First-principles data

Crystal & Case & Method & Remark & E⁰ vs. standard hydrogen electrode [V] \\
\hline
aqueous half-reaction [VO3F]²⁻ + H2O + H⁺ + e⁻ ⇌ [VOF(OH)3]²⁻ & - & ωB97M-V/SMD//B3LYP-D4 with 12 explicit outer waters & the method's mean absolute error on like measurements is 0.19 V & 0.67 \\
aqueous half-reaction [WOF5(OH)]²⁻ + H⁺ + e⁻ ⇌ [WOF5]²⁻ + H2O & - & PBE0-D3(BJ)/SMD//B3LYP-D4 with 12 explicit outer waters & the method's mean absolute error on like measurements is 0.19 V & 0.42 \\
combined e⁻ and H⁺ addition to [VOF5]²⁻ forming [VF5(OH)]²⁻ in aqueous solution & - & PBE0-D3(BJ)/SMD//B3LYP-D4 with no outer waters & the same calculation in ωB97M-V/SMD missed its lab check; the method's mean absolute error on like measurements is 0.38 V & 0.96 \\
the aqueous half-reaction [GeF(OH)4]⁻ + 2 H⁺ + 2 e⁻ ⇌ [GeF(OH)2]⁻ + 2 H2O & - & ωB97M-V/SMD//B3LYP-D4 with 12 explicit outer waters plus a DLPNO-CCSD(T) correction found without them & the method's mean absolute error on like measurements is 0.08 V & -0.13 \\
the aqueous half-reaction [VO2F(OH)]⁻ + H2O + H⁺ + e⁻ ⇌ [VOF(OH)2(H2O)]⁻ & - & PBE0-D3(BJ)/SMD//B3LYP-D4 with no outer waters & the same calculation in ωB97M-V/SMD missed its lab check; the method's mean absolute error on like measurements is 0.38 V & 0.24 \\
single-electron reduction [WF5(H2O)] → [WF5(H2O)]⁻ in aqueous solution & - & ωB97M-V/C-PCM//B3LYP-D4 with no outer waters and a literature proton hydration energy & the same calculation in ωB97M-V/SMD missed its lab check & 0.15 \\
one-electron reduction of aqueous [TiCl5(H2O)]⁻ to [TiCl5(H2O)]²⁻ & - & ωB97M-V/SMD//B3LYP-D4 with no outer waters and a literature proton hydration energy & this method missed its lab check; the method's mean absolute error on like measurements is 0.49 V & 0.46 \\
aqueous half-reaction [TeO2(OH)4]²⁻ + 2 H⁺ + 2 e⁻ → [TeO3]²⁻ + 3 H2O & - & r²SCAN-D4/SMD//B3LYP-D4 with 12 explicit outer waters & the method's mean absolute error on like measurements is 0.30 V & 0.87 \\
aqueous half-reaction [CuF4(H2O)2]⁻ + e⁻ ⇌ [CuF4]²⁻ + 2 H2O & - & LC-ωPBE-D3(BJ)/SMD//B3LYP-D4 with no outer waters and a literature proton hydration energy & the same calculation in ωB97M-V/SMD missed its lab check; the method's mean absolute error on like measurements is 0.44 V & 2.31 \\
the aqueous half-reaction [Sn(C2O4)(OH)3(H2O)]⁻ + 2 H⁺ + 2 e⁻ ⇌ [Sn(C2O4)(OH)]⁻ + 3 H2O & ligand, in any protonation state: oxalate & LC-ωPBE-D3(BJ)/SMD//B3LYP-D4 with no outer waters & the same calculation in ωB97M-V/SMD missed its lab check; the method's mean absolute error on like measurements is 0.44 V & 0.22 \\